Calculations on Sc3CoCu2 (space group Cmmm) with HSE12s yield a density of states within about 0.2 eV of the Fermi level of 0.669 states/eV per atom, a spin polarisation near the Fermi level of -13.74 % and a largest spin moment on one atom of 1.754 μB.
Calculations on AgBiSTe (space group P4/nmm) with PBEsol+D3(BJ) yield a density of states within about 0.4 eV of the Fermi level of 0.239 states/eV per atom.
With rSCAN, we obtain for MgZrRhGa (space group F-43m) a refractive index at 193 nm of 1.337 and an extinction coefficient at 193 nm of 2.083.
With r2SCAN meta-GGA, we obtain for a (001) surface slab of protactinium(IV) chloride (thickness ≈ 8 Å) a largest spin moment on one atom of 1.001 μB.
Calculations on Cl substituting for O (site 1 of 2) in Ca2VO3 (space group Immm) (1 in 24) with HSE06 hybrid DFT yield a substitution energy of 5.2 eV.
With r2SCAN meta-GGA, we obtain for P substituting for Te (site 1 of 3) in La2SbTe3 (space group P4/nmm) (4.17% P) (remark: doubtful: the cell's symmetry or starting geometry may have kept it from a lower structure) a mean distance from the doped site to its 8 nearest neighbours of 3.144 Å.
Calculations on a neutral Zr-on-Pd antisite in Zr4CoPd (space group P4/mcc) (24-atom cell, from the pure elements) with PET-OMat-S (machine-learned potential) yield a formation energy of 2.3 eV.
Calculations on the (100) surface of Ta2Nb (space group I4/mmm) (11.5 Å film) with r2SCAN meta-GGA yield a calculated band gap of 0.0 eV.
With DFT-LDA, we obtain for a neutral Fe vacancy in BaFeP (space group P4/nmm) (24-atom cell, from the pure elements) (remark: doubtful: it includes the strain energy of another functional's geometry) a formation energy of 2.0 eV.
Calculations on a (100)-oriented Co3Ga surface (space group I4/mmm) (d_slab = 7.2 Å) with HSE06 hybrid DFT yield a work function of 4.2 eV.
With MACE-MPA-0+D3(BJ) (machine-learned potential), we obtain for CaMg3O12 (space group C2) a transverse speed of sound in a polycrystal of 3.626 km/s and an elastic Debye temperature of 555.2 K.
With HSEsol, we obtain for As substituting for Bi in Sr2HgPBi (space group P-1) (1 in 6) a calculated widest gap near the Fermi level of 0.260 eV and a calculated gap between filled and empty levels of 0.260 eV.
Calculations on a neutral platinum vacancy (site 1 of 4) in VMoPt4Si6 (space group Pm) (calculated in a cell of 24 atoms) with r2SCAN meta-GGA yield a mean outward shift of the defect site's first shell of neighbours of -0.071 Å and a largest shift of a host atom of 0.163 Å.
Calculations on neutral antisite barium on the strontium sublattice in BaSrZnAl (space group R3m) (pure-element reservoirs, 28-atom supercell) with HSE06 hybrid DFT (remark: doubtful: it includes the strain energy of another functional's geometry) yield a formation energy of 0.0 eV.
Experiment gives Co0.25Ni0.75 (alloy, Fm-3m) a saturation moment per atom of 0.89 μB. Calculations on Ni3Co (space group P63/mmc) with r2SCAN+rVV10 yield a net magnetic moment of 1.0 μB per atom.
Calculations on neutral antisite lead on the selenium sublattice (site 3 of 4) in MgPb7Se8 (space group P-1) (calculated in a cell of 32 atoms) with r2SCAN meta-GGA yield a net spin moment of the cell of 2 μB and a largest spin moment on one atom of 0.449 μB.
With r2SCAN meta-GGA, we obtain for a neutral indium vacancy (site 2 of 2) in InAlN2 (space group Pmn21) (calculated in a cell of 32 atoms) a calculated gap between filled and empty levels of 0.000 eV.
With GGA-PBEsol, we obtain for a (11-20)-oriented Zr4C2SbS surface (space group P-6m2) (d_slab = 6.8 Å) a work function of 3.6 eV.
Calculations on a neutral Zr vacancy (14-fold site) in Zr4PtCu (space group P4/mmm) (24-atom cell) with r2SCAN+SOC yield a density of states within about 0.4 eV of the Fermi level of 0.831 states/eV per atom.
Calculations on zinc-site magnesium (8-fold site) in Ru9Zn7Sb8 (space group Fm-3m) (1-in-7 replacement) with OFR2 yield a density of states within about 0.4 eV of the Fermi level of 0.743 states/eV per atom.
With HSE06 hybrid DFT, we obtain for a (110) film of ScAg8Zn2 (about 8 Å thick (on the ordered crystal's own axes), with Cu for the outermost Ag) a density of states within about 0.2 eV of the Fermi level of 0.363 states/eV per atom.
Calculations on a (110)-oriented Zr5NiZn4 surface (space group P4/mmm) (d_slab = 9.2 Å) with BEEF-vdW yield a work function of 4.1 eV.
Calculations on a (110)-oriented Nb2Mo2CN3 surface (space group P2/m) (d_slab = 10.2 Å) with GGA-PBEsol yield a density of states within about 0.2 eV of the Fermi level of 0.549 states/eV per atom.
Calculations on a neutral chlorine vacancy in Cs2PbPdCl6 (space group Fm-3m) (pure-element reservoirs, 40-atom supercell) with SevenNet-0 (machine-learned potential) yield a formation energy of 0.9 eV.